formula; system; theory; remark; result
c-BP; Ga dopant on a B site, neutral, 1e20 defects/cm³; PBEsol (partly with r²SCAN force constants) + T-matrix and Boltzmann transport; the same calculation in r2SCAN missed its lab check; "average phonon-defect relaxation rate 1/τ at 1.5 THz, force-constant change only 0.022 ns⁻¹; average phonon-defect relaxation rate 1/τ at 2 THz, force-constant change only 0.069 ns⁻¹; average phonon-defect relaxation rate 1/τ at 3 THz, force-constant change only 0.38 ns⁻¹; average phonon-defect relaxation rate 1/τ at 4 THz, force-constant change only 1.5 ns⁻¹; average phonon-defect relaxation rate 1/τ at 6 THz, force-constant change only 29 ns⁻¹; average phonon-defect relaxation rate 1/τ at 8 THz, force-constant change only 94 ns⁻¹"
4H-SiC; Mo dopant on a C site, 4H polytype, hexagonal (h) C site, charge +2, Mo relaxed off the site, like an interstitial beside a vacancy, no free-carrier scattering, 1e20 defects/cm³; PBEsol (partly with r²SCAN force constants) + T-matrix and Boltzmann transport; "the same calculation in r2SCAN missed its lab check on dopants that give free carriers; the defect's scattering is probably a little low; from a small supercell, whose images affect the defect strongly"; "average phonon-defect relaxation rate 1/τ at 2 THz, force-constant change only 0.93 ns⁻¹; average phonon-defect relaxation rate 1/τ at 3 THz, force-constant change only 7.5 ns⁻¹; average phonon-defect relaxation rate 1/τ at 4 THz, force-constant change only 110 ns⁻¹; average phonon-defect relaxation rate 1/τ at 6 THz, force-constant change only 100 ns⁻¹; average phonon-defect relaxation rate 1/τ at 8 THz, force-constant change only 180 ns⁻¹; average phonon-defect relaxation rate 1/τ at 12 THz, force-constant change only 180 ns⁻¹"